Simulation summary

Calculations on C substituting for N neighboring a N vacancy defect (CN–VN) in beta-trisilicon tetranitride (charge -1, spin 1/2, on the N site with 3 Si at a mean 1.73 Å and the N site with 3 Si at a mean 1.74 Å, about Cs symmetry, nucleus: N with 3 Si at 1.72 to 1.75 Å, 1.75 Å from the atom with the most spin, mean of 2 alike) with hybrid DFT (HSE06) yield a ¹⁴N principal hyperfine coupling constant (smallest in magnitude) of 11.3 MHz, a ¹⁴N A-tensor eigenvalue of intermediate magnitude of 11.4 MHz, a ¹⁴N hyperfine A-tensor eigenvalue with the largest absolute value of 17.0 MHz and a part of the ¹⁴N hyperfine constant a$_{iso}$ due to core-electron spin polarization of -1.47 MHz.